According to r2SCAN ΔSCF, an O atom (neighbours In at 2.17 Å (which has 5 O), In at 2.22 Å (5 O), In at 2.28 Å (4 O), In at 2.32 Å (6 O); 3.64 Å from the defect) at an O vacancy (charge 0; the missing O was bonded to 3 In; nearest metals In at 1.5 Å, In at 1.8 Å, In at 3.0 Å, In at 3.6 Å and In at 3.7 Å) in In₂O₃ with an amorphous structure (remark: not checked against measurements; a learned potential made the glass) has a core-level O 1s binding-energy shift (relative to its element's mean in the defect-free film) of 0.31 eV.

At the r2SCAN ΔSCF level, an O atom (neighbours Ga at 1.86 Å (which has 4 O), In at 2.20 Å (5 O), In at 2.32 Å (5 O), In at 2.43 Å (5 O); 2.75 Å from the defect) at an O vacancy holding one H (charge +1; as H on metal; the missing O was bonded to 1 In, 1 Ga and 1 Zn; nearest metals Zn at 1.8 Å, In at 2.0 Å, Ga at 2.8 Å, Zn at 3.0 Å and Zn at 3.3 Å) in low-density amorphous InGaZnO₄ (5.24 g/cm³) (remark: not checked against measurements; a learned potential made the glass; the structure isn't a minimum in HSE06; without the cell's charged background, about 0.2 eV higher per unit of positive charge) shows a core-level O 1s binding-energy shift (relative to its element's mean in the defect-free film) of 0.12 eV.

At the HSE06 ΔSCF on r2SCAN+rVV10 geometries level, an O atom (in a molecule with no bond to the surface; bonded to H and C; accepting 2 H bonds from O, donating an H bond to O) of intact adsorbed EtOH on α-cristobalite SiO2(101) with 4.9 single silanols per nm² (coverage 0.61 per nm²) (remark: not checked against measurements) shows a core-level O 1s binding-energy shift (relative to O bonded to H and C in gaseous EtOH) of 0.16 eV.

According to r2SCAN ΔSCF, an O atom (neighbours Ga at 1.89 Å (which has 4 O), Zn at 1.97 Å (5 O), Zn at 2.06 Å (4 O), In at 2.63 Å (6 O); 2.02 Å from the defect) at an O vacancy (charge +2; the missing O was bonded to 2 In and 2 Zn; nearest metals Zn at 2.0 Å, In at 2.4 Å, In at 2.4 Å, Zn at 3.0 Å and Ga at 3.4 Å) in amorphous mixed oxide of indium, gallium and zinc in the atomic proportions 1:1:2 (remark: not checked against measurements; a learned potential made the glass; includes a lasting rearrangement of the glass; without the cell's charged background, about 0.2 eV higher per unit of positive charge) has a core-level O 1s binding-energy shift (relative to its element's mean in the defect-free film) of 0.17 eV.

According to PBEsol ΔSCF on r2SCAN geometries, a Ti-on-Zn substitution (Ti(Zn)) in ZnO (charge +2, atom: O with 1 Ti at 1.84 Å and 3 Zn at 2.10 Å, 1.8 Å from the defect) (remark: such values missed their lab check) has a core-level O 1s binding-energy shift (relative to the perfect crystal) of 1.48 eV.

According to r2SCAN ΔSCF, an O atom (neighbours Ga at 1.83 Å (which has 4 O), Zn at 1.92 Å (4 O), Zn at 1.92 Å (4 O); 3.5 Å from the defect) at an O vacancy (charge 0; the missing O was bonded to 2 In and 1 Ga; nearest metals Ga at 1.6 Å, In at 1.7 Å, In at 2.2 Å, Zn at 2.7 Å and Ga at 2.7 Å) in amorphous In-Ga-Zn oxide (In:Ga:Zn = 1:3:2) (remark: not checked against measurements; a learned potential made the glass) has a core-level O 1s binding-energy shift (relative to its element's mean in the defect-free film) of -0.32 eV.

At the HSE06 ΔSCF level, an O atom (bonded to 2 Si at 1.61 to 1.65 Å with an angle of 137°; 2.3 Å from the defect's centre; 0.3 Å into the amorphous SiO2 from the interface) at an O vacancy with added H (charge -1; 1.1 Å into the Si from the interface) in a stack of Si(001)–SiO₂ interface model 2 (remark: atoms' shifts narrowly missed their lab check; one small model of the interface; the passivant doesn't stay bonded at the defect) shows a core-level O 1s binding-energy shift (relative to the mean line inside the amorphous SiO2 without the defect) of -1.28 eV.

At the r2SCAN ΔSCF on r2SCAN+rVV10 geometries level, an O atom (bonded to N, and to Hf of the surface) of intact adsorbed N2O on bare, unpassivated (-111) surface of the monoclinic polymorph of HfO₂ (adsorbed at a surface density of 0.76 × 10¹⁴ per cm²) (remark: not checked against measurements; less sure, as electrons probably drifted into a level that the hole pulls down) shows a core-level O 1s binding-energy shift (relative to O bonded to N in gaseous N2O) of -0.65 eV and a final-state (screening) part of the O 1s shift (relative to O bonded to N in gaseous N2O) of -1.65 eV.

According to r2SCAN ΔSCF, an O atom (neighbours Zn at 1.90 Å (which has 4 O), Ga at 1.98 Å (5 O), In at 2.16 Å (5 O), In at 2.26 Å (5 O); 2.76 Å from the defect) at an O vacancy holding one H (charge -1; as H on metal; the missing O was bonded to 2 In and 1 Ga; nearest metals Ga at 1.6 Å, In at 1.9 Å, In at 2.3 Å, In at 3.2 Å and Zn at 3.3 Å) in amorphous In-Ga-Zn oxide (In:Ga:Zn = 1:2:1) (remark: not checked against measurements; a learned potential made the glass; metals trap two of the electrons, and in HSE06 such forms are almost never as stable as charge +1; without the cell's charged background, about 0.2 eV higher per unit of positive charge) has a core-level O 1s binding-energy shift (relative to its element's mean in the defect-free film) of -0.26 eV.

According to HSE06 ΔSCF, an O atom (bonded to 2 Si at 1.61 to 1.68 Å with an angle of 132°; 1.6 Å from the defect's centre; 0.1 Å into the Si from the Si/SiO2 interface at the channel's lower face) at a Si dangling bond (backed by two Si and one O) (charge +1; 0.9 Å into the Si from the Si/SiO2 interface at the channel's lower face) in a stack of La-doped HfO₂/SiO₂ bilayer on the Si(001) substrate (remark: atoms' shifts narrowly missed their lab check; one small model of the interface) has a core-level O 1s binding-energy shift (relative to the same atom without the defect) of 0.78 eV.

At the HSE06 ΔSCF level, an O atom (bonded to 1 Si at 1.67 Å and 1 Hf at 1.92 Å with an angle of 137°; bonded to the added Hf; 2.4 Å into the amorphous SiO2 from the interface) at interstitial Hf (charge -2; 1.1 Å into the amorphous SiO2 from the interface) in a stack of HfO₂ (monoclinic, (001) orientation) on SiO₂ (amorphous) (remark: atoms' shifts narrowly missed their lab check; one small model of the interface; includes a wider rearrangement of the stack; atoms move off their sites; includes this model's interface dipole) shows a core-level O 1s binding-energy shift (relative to the mean line inside the monoclinic HfO2 without the defect) of -1.65 eV.

According to LAK ΔSCF on r2SCAN geometries, an O atom (of a hydroxyl; neighbours Ga at 1.91 Å (which has 4 O), Zn at 2.02 Å (4 O), Zn at 2.21 Å (4 O); H at 1.015 Å; 1.01 Å from the defect) at interstitial H (charge -1; as a hydroxyl; nearest metals Zn at 2.2 Å, Ga at 2.3 Å, Zn at 2.5 Å, Zn at 2.6 Å and Zn at 2.7 Å) in amorphous Ga-Zn mixed oxide with a molar Ga-to-Zn ratio of 1:5 (remark: a learned potential made the glass; metals trap two of the electrons, and in HSE06 such forms are almost never as stable as charge +1; includes a lasting rearrangement of the glass; without the cell's charged background, about 0.2 eV higher per unit of positive charge) has a core-level O 1s binding-energy shift (relative to its element's mean in the defect-free film) of 1.24 eV.

According to r2SCAN ΔSCF, an O atom (neighbours Ga at 1.88 Å (which has 3 O), In at 2.10 Å (5 O), In at 2.14 Å (5 O); 2.59 Å from the defect) at an O vacancy holding one H (charge -1; as H on metal; the missing O was bonded to 3 In; nearest metals Ga at 1.6 Å, In at 2.1 Å, In at 2.1 Å, In at 2.2 Å and In at 3.9 Å) in amorphous mixed oxide of indium, gallium and zinc in the atomic proportions 10:1:1 (remark: not checked against measurements; a learned potential made the glass; it may ionize in a larger cell; metals trap two of the electrons, and in HSE06 such forms are almost never as stable as charge +1; without the cell's charged background, about 0.2 eV higher per unit of positive charge) has a core-level O 1s binding-energy shift (relative to its element's mean in the defect-free film) of -0.40 eV.

At the r2SCAN ΔSCF on HSE06 geometries level, an O atom (bonded to 1 H at 0.99 Å, 1 Zn at 1.94 Å and 2 In at 2.15 to 2.35 Å; bonded to the added H; 4.8 Å into the amorphous InGaZnO4 from the interface) at Mg on Ga's site with added H (charge 0; 4.3 Å into the amorphous InGaZnO4 from the interface) in a stack of model 2 of an amorphous SiO₂ film on amorphous InGaZnO₄ (remark: atoms' shifts narrowly missed their lab check; one small model of the interface) shows a core-level O 1s binding-energy shift (relative to the mean line inside the amorphous InGaZnO4 without the defect) of 1.82 eV.